Calculated properties

[PET-OMAD-S (machine-learned potential)] AlSbAs2 [No. 8]: shear modulus (Hill average) = 33.60 GPa, Young's modulus (Hill average) = 85.49 GPa, Poisson's ratio (Hill average) = 0.272, longitudinal speed of sound in a polycrystal = 4.375 km/s, transverse speed of sound in a polycrystal = 2.448 km/s, elastic Debye temperature = 289.1 K
[PET-OMAD-S (machine-learned potential)] Mo2VNb [No. 225]: shear modulus (Hill average) = 54.44 GPa, Young's modulus (Hill average) = 150.1 GPa, elastic constant C11 = 328.6 GPa, elastic constant C12 = 145.8 GPa, elastic constant C44 = 37.96 GPa, Poisson's ratio (Hill average) = 0.379
[MACE-MPA-0 (machine-learned potential)] WTiNa2N4 [No. 82]: shear modulus (Hill average) = 29.55 GPa, Young's modulus (Hill average) = 74.68 GPa, elastic constant C11 = 96.78 GPa, elastic constant C12 = 26.18 GPa, elastic constant C13 = 41.10 GPa, elastic constant C33 = 66.30 GPa
[SevenNet-l3i5 (machine-learned potential)] InLiS2 [No. 141]: shear modulus (Hill average) = 29.62 GPa, Young's modulus (Hill average) = 73.60 GPa, elastic constant C11 = 98.59 GPa, elastic constant C12 = 31.66 GPa, elastic constant C13 = 28.75 GPa, elastic constant C33 = 63.54 GPa
[PBEsol] ordered Mg0.25Hg0.75S0.5Te0.5 [No. 6]: shear modulus (Hill average) = 13.08 GPa, Young's modulus (Hill average) = 35.86 GPa, Poisson's ratio (Hill average) = 0.370, longitudinal speed of sound in a polycrystal = 3.072 km/s, transverse speed of sound in a polycrystal = 1.393 km/s, elastic Debye temperature = 152.0 K
[PBEsol] SrGeF6 [R-3]: shear modulus (Hill average) = 10.87 GPa, Young's modulus (Hill average) = 19.48 GPa, elastic constant C11 = 18.48 GPa, elastic constant C12 = -10.80 GPa, elastic constant C13 = 4.89 GPa
[MACE-MPA-0 (machine-learned potential)] MnTa2 [No. 140]: shear modulus (Hill average) = 56.93 GPa, Young's modulus (Hill average) = 159.3 GPa, elastic constant C11 = 353.6 GPa, elastic constant C12 = 221.6 GPa, elastic constant C13 = 219.8 GPa, elastic constant C33 = 334.2 GPa
[PET-OMAD-S (machine-learned potential)] SbTe5 [No. 10]: shear modulus (Hill average) = 10.22 GPa, Young's modulus (Hill average) = 28.43 GPa, Poisson's ratio (Hill average) = 0.390, longitudinal speed of sound in a polycrystal = 2.905 km/s, transverse speed of sound in a polycrystal = 1.232 km/s, elastic Debye temperature = 131.7 K
[SevenNet-0 (machine-learned potential)] LiAs3O8 [No. 12]: shear modulus (Hill average) = 30.54 GPa, Young's modulus (Hill average) = 74.55 GPa, Poisson's ratio (Hill average) = 0.221, longitudinal speed of sound in a polycrystal = 4.671 km/s, transverse speed of sound in a polycrystal = 2.797 km/s, elastic Debye temperature = 394.4 K
[SevenNet-l3i5 (machine-learned potential)] Ga2PtRhTi2 [No. 187]: shear modulus (Hill average) = 23.65 GPa, Young's modulus (Hill average) = 67.82 GPa, elastic constant C11 = 237.4 GPa, elastic constant C12 = 192.7 GPa, elastic constant C13 = 124.8 GPa, elastic constant C33 = 207.0 GPa
[SevenNet-0 (machine-learned potential)] Sb2TlO4F [No. 12]: shear modulus (Hill average) = 20.97 GPa, Young's modulus (Hill average) = 55.39 GPa, Poisson's ratio (Hill average) = 0.321, longitudinal speed of sound in a polycrystal = 3.266 km/s, transverse speed of sound in a polycrystal = 1.678 km/s, elastic Debye temperature = 227.9 K
[PBEsol] MgAg2SnSe4 [I-42m]: shear modulus (Hill average) = 12.73 GPa, Young's modulus (Hill average) = 35.29 GPa, elastic constant C11 = 59.99 GPa, elastic constant C12 = 47.67 GPa, elastic constant C13 = 46.37 GPa, elastic constant C33 = 63.82 GPa
[PBEsol] Sc2GaN3 [Immm]: shear modulus (Hill average) = 127.1 GPa, Young's modulus (Hill average) = 317.8 GPa, Poisson's ratio (Hill average) = 0.251, longitudinal speed of sound in a polycrystal = 8.549 km/s, transverse speed of sound in a polycrystal = 4.931 km/s
[PET-MAD-S 1.6 (machine-learned potential)] In2AlGaTeSe3 [Cm]: shear modulus (Hill average) = 12.97 GPa, Young's modulus (Hill average) = 32.20 GPa, highest zone-centre vibration of the computed cell = 392.3 cm⁻¹, energy of mixing from In2AlGaSe4 and In2AlGaTe4 in the Cm structure = 8.761 meV/atom, Poisson's ratio (Hill average) = 0.241, longitudinal speed of sound in a polycrystal = 2.769 km/s
[PBEsol] AlGa3SnAs2Se [Cm]: shear modulus (Hill average) = 31.57 GPa, Young's modulus (Hill average) = 80.02 GPa, highest zone-centre vibration of the computed cell = 338.2 cm⁻¹, energy of mixing from Ga4SnAs2Se and Al4SnAs2Se in the I-42m structure = 0.017 meV/atom, Poisson's ratio (Hill average) = 0.267, longitudinal speed of sound in a polycrystal = 4.496 km/s
[MACE-MPA-0 (machine-learned potential)] Zn6Au2CuNb3 [No. 65]: shear modulus (Hill average) = 47.79 GPa, Young's modulus (Hill average) = 128.2 GPa, highest zone-centre vibration of the computed cell = 209.5 cm⁻¹, energy of mixing from NbCuZn2 and NbAuZn2 in the P4/mmm structure = -10.30 meV/atom, Poisson's ratio (Hill average) = 0.342, longitudinal speed of sound in a polycrystal = 4.454 km/s